Computed values

The (11-20) surface of Sc4RhAu2Ag (space group R-3m) (9.4 Å film) was studied in HSE03, where its theoretical band gap equals 0.00 eV.